Calculated properties

With r2SCAN+rVV10//rev-vdW-DF2, we obtain for NH2 on CsCl-structured RuSi(110), mixed Ru/Si termination (remark: the same calculation in rev-vdW-DF2 missed its lab check) a formation energy (against NH3(g) and H2(g)) of -0.32 eV.
Calculations on P on Si's site next to interstitial H in 4H-SiC (space group P63mc) (on the hexagonal site of Si, net spin 0 μB at charge +2 and 1 μB at charge +1, in a metastable form at charge +2) with HSE06 (remark: one charge is never the lowest (negative U); the pair isn't bound at some charges; one vibration describes it poorly; from an extrapolated curve; such barriers missed their lab check, and real ones can be far lower) yield a Marcus capture barrier (electron capture at charge +2) of 0.00 eV and a Marcus capture barrier (hole capture at charge +1) of 0.00 eV.
Calculations on SiHCl2(ads) on (Ni,Si)-terminated NiSi(111) (Si precoverage = 2.6 atoms/nm²) (lateral cell area: 1.16 nm²) with optB88-vdW//rev-vdW-DF2 (remark: the same calculation in rev-vdW-DF2 missed its lab check on clean surfaces) yield a formation energy (against HCl(g), SiH4(g) and H2(g)) of -2.44 eV and a change in adsorption energy from the clean surface (positive if weaker) of 0.32 eV.
Calculations on an O atom (bonded to 1 B at 1.38 Å and 2 Hf at 2.15 to 2.26 Å; bonded to the added B; 3.5 Å into the amorphous HfO2 from the electrode's outer plane) at interstitial B (2.4 Å into the amorphous HfO2 from the electrode's outer plane) in a stack of TiN(001)/a-HfO2/TiN(001) MIM structure with 5.2 added oxygen atoms per nm² with LAK ΔSCF on r2SCAN geometries (remark: atoms' shifts narrowly missed their lab check; one small model of the interface; the stack has a lower, rebuilt form; includes a wider rearrangement of the stack; the shift's zero is unsure by a few tenths of an eV) yield a core-level O 1s binding-energy shift (relative to the mean line 3 to 5.5 Å from the metal in the amorphous HfO2 without the defect) of 1.50 eV.
With PBE0-D3(BJ), we obtain for the gas-phase reaction TiH4 + H2O → TiH3(OH) + H2 (remark: not checked against measurements; the reactants first form a complex; the barrier from the reactants' complex may be much higher) an activation enthalpy at 298 K (one step, from separated reactants) of -64.3 kJ/mol and an activation entropy at 298 K and 1 bar (one step, from separated reactants) of -123 J/(mol K).
With ωB97X-D3(BJ), we obtain for gaseous GaF3 (name: gallium trifluoride) a Ga-F distance (center to ligand) of 1.729 Å and a F-Ga-F angle of 120 degrees.
With rev-vdW-DF2//r2SCAN+rVV10, we obtain for trisilylamine adsorbed on fluorinated monoclinic HfO2(-111), with 18.3 F per nm² (intact molecule, surface coverage 0.76 nm^-2) (remark: not checked against measurements; the surface is metastable, as it has a lower form; a bond of the surface opens) an adsorption energy (negative if bound) of -0.56 eV.
Calculations on the migration of a lattice Al atom into a neighboring V_Al site in Al2Ti (space group #65) (Al start site 2b, end site 2d, hop distance 2.8 Å, Δr = (0.5, 0, 0.5) in crystal coordinates, lattice constants a < b) with r2SCAN (remark: not checked against measurements) yield an energy barrier of 1.09 eV and an energy barrier of the reverse jump of 1.11 eV.
Calculations on the reaction MoOF3* + H2 → MoHOF2* + HF on amorphous SiO2 with 4.1 OH nm⁻² after the reaction O-H* + MoOF4 → O-MoOF3* + HF (slab cell with a surface area of 1.45 nm²) with rev-vdW-DF2//r2SCAN+rVV10 (remark: not checked against measurements; one patch of a glass that a learned potential made; the slab has a lower form) yield an activation barrier (from the adsorbed state) of 1.74 eV, a transition-state energy (relative to the separated reactants) of 1.63 eV, a reaction energy (from the separated reactants to the adsorbed products) of 1.24 eV, a reaction energy (from the separated reactants to the separated products) of 1.32 eV and a desorption energy of the gaseous product of 0.08 eV.
Calculations on the gas-phase reaction Zr(CH3O)(MeCp)2(CH3) → Zr(cyclo[C(CH2)CHCHCHCH])(MeCp)(CH3) + CH3OH with transition-state theory on ωB97M-V//PBE0-D3(BJ) with Lindemann falloff (remark: this method missed its lab check on main-group rates; the saddle lies below the separated products) yield a log10 of the rate constant in s⁻¹ (300 °C, in 100 Pa of N2) of -5.4.
Calculations on the gas-phase dissociative electron attachment e⁻ + AlOF2 → AlOF + F⁻ with PBE0-D3(BJ)//ωB97X-D3(BJ) (remark: not checked against measurements) yield a thermochemical threshold energy at 0 K of 1.73 eV.
Calculations on Ti3AlC (space group #221) (at the r2SCAN equilibrium geometry) with r2SCAN (remark: the lattice has imaginary phonons at 295 K in one or more functionals) yield a ballistic conductance per area (across the (001) plane) of 0.482 ×10¹⁵ S/m², a ballistic conductance per area (across the (110) plane) of 0.443 ×10¹⁵ S/m² and a ballistic conductance per area (across the (111) plane) of 0.444 ×10¹⁵ S/m².
Calculations on PH3 on unpassivated In0.5Ga0.5As(110) (intact molecule, surface coverage 0.69 nm^-2) with r2SCAN+rVV10 (remark: the alloy is an ordered stand-in) yield a deformation energy of the surface of 0.12 eV, a deformation energy of the adsorbate of 0.10 eV, an interaction energy of the deformed adsorbate and surface of -1.02 eV, a nonlocal dispersion term of the adsorption energy of -0.17 eV, a zero-point energy change on adsorption of 0.07 eV and a highest harmonic wavenumber of the adsorbate of 2461 cm-1.
Calculations on the reaction AsCl3(g) → AsCl2* + Cl* (dissociative adsorption) at the two atoms of one dimer (bare Si and bare Si) on Si(001)-(2×1):H surface, apart from the reacting sites (lateral cell area of 2.36 nm²) with RPBE//r2SCAN+rVV10 (remark: not checked against measurements) yield an adsorption energy before reaction (negative if bound) of 0.09 eV and a reaction energy (from the separated reactants to the product) of -2.06 eV.
Calculations on the Be vacancy in wurtzite BeO (space group #186) (q = -2, defect density 1×10²⁰ cm⁻³, without phonon-carrier scattering, orientational average) with PBEsol (partly with r2SCAN force constants) + T-matrix and Boltzmann transport (remark: the same calculation in r2SCAN missed its lab check on dopants that give free carriers; the defect's scattering is probably a little low; a lower structure may have been missed; this charge state may not be the stable one) yield a reduction of the lattice thermal conductivity at 300 K of 49 % and an added thermal resistivity at 300 K of 2.6 m K/kW.
With RPBE ΔSCF on r2SCAN+rVV10 geometries, we obtain for an O atom (bonded to H and C) of gaseous 1-dimethylamino-2-propanol (Hdmap) (isolated molecular species) a core-level O 1s binding energy (from the vacuum level, calibrated to one measured line) of 537.79 eV and a core-level O 1s binding-energy shift (relative to O bonded to 2 H in gaseous H2O) of -2.11 eV.